Calculated properties

* KVP4O12 (C2/m): r2SCAN+U d$_{NN}$(P–O) 1.47 Å, d$_{NN}$(V–O) 1.96 Å, d$_{NN}$(K–O) 2.74 Å
* orthorhombic Ba$_3$GeSe$_5$ (Pnma, no. 62): r2SCAN+rVV10 d$_{NN}$(Ge–Se) 2.32 Å, d$_{NN}$(Ba–Se) 3.14 Å
* orthorhombic Rh$_2$FeSi (Cmcm, no. 63): r²SCAN d$_{NN}$(Rh–Si) 2.38 Å, d$_{NN}$(Rh–Fe) 2.64 Å
* orthorhombic SrCaPt$_2$Ga$_4$ (Amm2, no. 38): r²SCAN d$_{NN}$(Pt–Ga) 2.57 Å, d$_{NN}$(Ca–Pt) 2.99 Å, d$_{NN}$(Sr–Pt) 2.99 Å
* TlCo2CrCl8 (R-3): r2SCAN+U+rVV10 d$_{NN}$(Co–Cl) 2.21 Å, d$_{NN}$(Cr–Cl) 2.35 Å, d$_{NN}$(Tl–Cl) 3.52 Å
* orthorhombic Ti$_6$MoZn$_5$ (Cmmm, no. 65): r²SCAN d$_{NN}$(Ti–Zn) 2.67 Å, d$_{NN}$(Ti–Mo) 2.68 Å
* Y3Te2Se2 (C2/m): r2SCAN+rVV10 d$_{NN}$(Y–Se) 2.89 Å, d$_{NN}$(Y–Te) 3.01 Å
* orthorhombic RbKSbF$_5$ (Cmcm, no. 63): r2SCAN+rVV10 d$_{NN}$(Sb–F) 1.97 Å, d$_{NN}$(K–F) 2.59 Å, d$_{NN}$(Rb–F) 2.89 Å
* Hf2MnZn6 (P-3m1): r²SCAN d$_{NN}$(Mn–Zn) 2.49 Å, d$_{NN}$(Hf–Zn) 2.93 Å
* monoclinic Ag$_2$In$_3$Sn$_4$ (C2/m, no. 12): r²SCAN d$_{NN}$(Ag–Sn) 2.80 Å, d$_{NN}$(Ag–In) 2.97 Å, d$_{NN}$(In–Sn) 3.09 Å
* monoclinic RbTlCdBr$_4$ (P2$_1$/m, no. 11): r2SCAN+rVV10 d$_{NN}$(Cd–Br) 2.58 Å, d$_{NN}$(Tl–Br) 3.35 Å, d$_{NN}$(Rb–Br) 3.37 Å
* orthorhombic NaCuMnSe$_2$S (Cmcm, no. 63): r²SCAN d$_{NN}$(Cu–S) 2.26 Å, d$_{NN}$(Cu–Se) 2.37 Å, d$_{NN}$(Mn–Se) 2.55 Å, d$_{NN}$(Na–S) 2.93 Å
* orthorhombic Gd$_3$In$_5$ (Cmcm, no. 63): r²SCAN d$_{NN}$(In–In) 3.00 Å, d$_{NN}$(Gd–In) 3.11 Å
* orthorhombic Mg$_2$CuAu$_5$ (Pbam, no. 55): r²SCAN d$_{NN}$(Cu–Au) 2.69 Å, d$_{NN}$(Mg–Au) 2.77 Å
* Pt9InAl2 (P4/mmm): r²SCAN d$_{NN}$(Pt–Al) 2.71 Å, d$_{NN}$(Pt–Pt) 2.74 Å, d$_{NN}$(Pt–In) 2.78 Å
* cubic PdBi$_3$ (Im$\bar{3}$, no. 204): r2SCAN+rVV10 d$_{NN}$(Pd–Bi) 2.76 Å
* cubic ScRh$_2$Al (Fm$\bar{3}$m, no. 225): r²SCAN d$_{NN}$(Rh–Al) 2.68 Å, d$_{NN}$(Sc–Rh) 2.68 Å
* Li2CeAmMo4O16 (P-4): r2SCAN+U d$_{NN}$(Mo–O) 1.77 Å, d$_{NN}$(Li–O) 2.21 Å, d$_{NN}$(Am–O) 2.41 Å, d$_{NN}$(Ce–O) 2.46 Å
* Na2PtO3 (Fddd): r²SCAN d$_{NN}$(Pt–O) 2.05 Å, d$_{NN}$(Na–O) 2.25 Å
* orthorhombic Zr$_4$Mn$_2$Ge$_5$ (Ibam, no. 72): r²SCAN d$_{NN}$(Mn–Ge) 2.54 Å, d$_{NN}$(Zr–Ge) 2.65 Å, d$_{NN}$(Ge–Ge) 2.70 Å
* Tl5U2Br12 (C2/m): r2SCAN+U d$_{NN}$(U–Br) 2.76 Å, d$_{NN}$(Tl–Br) 3.08 Å
* CsCeCl5 (C2/c): r2SCAN+rVV10 d$_{NN}$(Ce–Cl) 2.56 Å, d$_{NN}$(Cs–Cl) 3.54 Å
* tetragonal Hf$_4$GaAl (P4/mcc, no. 124): r²SCAN d$_{NN}$(Al–Al) 2.63 Å, d$_{NN}$(Ga–Ga) 2.63 Å, d$_{NN}$(Hf–Ga) 2.86 Å
* tetragonal CsRbK$_2$OI$_2$ (I4mm, no. 107): r2SCAN+rVV10 d$_{NN}$(K–O) 2.68 Å, d$_{NN}$(Rb–O) 2.68 Å, d$_{NN}$(Cs–O) 2.76 Å, d$_{NN}$(K–I) 3.64 Å
* tetragonal MgWNi$_{14}$ (P4/mmm, no. 123): r²SCAN d$_{NN}$(Ni–Ni) 2.45 Å, d$_{NN}$(Mg–Ni) 2.50 Å, d$_{NN}$(W–Ni) 2.50 Å
* triclinic C$_3$H$_7$KN$_8$O$_4$ (P$\bar{1}$, no. 2): r2SCAN+rVV10 d$_{NN}$(O–H) 0.97 Å, d$_{NN}$(N–H) 1.02 Å, d$_{NN}$(C–O) 1.23 Å, d$_{NN}$(O–N) 1.29 Å, d$_{NN}$(C–N) 1.31 Å, d$_{NN}$(N–N) 1.32 Å
* triclinic PHSeS (P1, no. 1): r2SCAN+rVV10 d$_{NN}$(H–S) 1.35 Å, d$_{NN}$(P–S) 2.11 Å, d$_{NN}$(P–Se) 2.32 Å
* Ta4CuB (P4/mcc): r²SCAN d$_{NN}$(Ta–B) 2.44 Å, d$_{NN}$(Cu–Cu) 2.45 Å
* hexagonal HfFe$_6$Si$_6$ (P6/mmm, no. 191): r²SCAN d$_{NN}$(Fe–Si) 2.41 Å, d$_{NN}$(Si–Si) 2.41 Å, d$_{NN}$(Hf–Si) 2.71 Å
* monoclinic YAgGe$_2$ (P2$_1$/m, no. 11): r²SCAN d$_{NN}$(Ge–Ge) 2.44 Å, d$_{NN}$(Ag–Ge) 2.65 Å, d$_{NN}$(Y–Ge) 2.90 Å
* orthorhombic AgTa$_2$F$_{11}$ (Ibam, no. 72): r²SCAN d$_{NN}$(Ta–F) 1.89 Å, d$_{NN}$(Ag–F) 2.44 Å
* orthorhombic ScAu (Cmcm, no. 63): r²SCAN d$_{NN}$(Sc–Au) 2.82 Å